crystal, case, theory, remark, intramolecular N–N bond length of the adsorbed species [Å], N–O bond length in the adsorbate [Å]
N2O adsorbed on Ir(111) precovered with 7.8 Cl per nm², 1.03 nm² cell, rev-vdW-DF2, the search may have missed a lower arrangement of the layer, 1.14, 1.19